First-principles data

compound & case & functional & remark & result \\
\hline
hexagonal gallium(III) nitride & complex of P incorporated on the N sublattice and interstitial F, net spin 0 μB at charge +3 and 1 μB at charge +2, in a metastable form at charge +3 & r2SCAN & it has rearranged away from the named sites; one charge is never the lowest (negative U); one charge would lose its carrier to a band; from an extrapolated curve; such barriers missed their lab check, and real ones can be far lower & classical activation energy for electron capture at charge +3, from the CC diagram 1.38 eV \\
bare W(110) & N atom (bonded to 3 H, and to W of the surface) of intact adsorbed NH3, coverage 0.88 per nm² & r2SCAN ΔSCF on r2SCAN+rVV10 geometries & its lab check passed, but had no case like this & N 1s BE (vs. E$_{F}$, one-point calibration to experiment) 400.18 eV \\